Computed values

Within r2SCAN, the neutral palladium vacancy (site 2 of 4) in NbPd₉Al₂ (space group P4/mmm, no. 123) (supercell size: 48 atoms) is found to have an average outward movement of the atoms coordinating the defect site of -0.061 angstrom and a displacement d_max of the most displaced host atom of 0.153 angstrom.

Within r2SCAN, Fr2NiH2F2 (space group Fmmm) is found to have an E_form of -1.33 eV atom⁻¹.

FeCo₂Ni(11-20) (space group R3m, no. 160) (thickness t = 6.2 Å) was studied in r2SCAN, where its electron work function equals 4.24 eV.

KNaPH(11-20) (space group P3m1, no. 156) (thickness t = 12.4 Å) was studied in TM (remark: doubtful: it includes the strain energy of another functional's geometry), where its specific surface energy equals 0.43 J/m2.

Within rVV10, a 2D sheet of Cu₂SnCl₆ (space group R3, no. 146) (2-layer stack) (remark: doubtful) is found to have an E_vac − E_CBM of 5.79 eV.

The (001) surface of HfRhSi (space group Pnma) (11.1 Å film) was studied in PBEsol, where its electron work function equals 3.85 eV.

A lead substitutional on tin (site 1 of 2) in Mg₂Sn₅ (space group P4/mbm, no. 127) (dopant: Pb, 10%) was studied in HSE12 (remark: doubtful), where its N(E) within ~0.4 eV of EF equals 0.372 states/eV per atom.

Within HSE06, MgPb₄S₂Se₃ (space group R3m, no. 160) is found to have an atomic volume of 26.4 Å^3/atom.